At the r²SCAN+rVV10 level, the band of the Se-H stretch of SeH bonded to Hf (one mode per cell) at the reacting site after the step O-HfCl3* + H2Se → O-HfCl2(SeH)* + HCl (earlier: HfCl4 binds at O-H and loses Cl as HCl) on (101) surface of α-cristobalite SiO2 with 4.9 Q³ silanols/nm² (1.6 nm² surface cell) (remark: not checked against measurements; the product may have lower forms) shows an out-of-plane IR intensity per cell of 2.4 km/mol.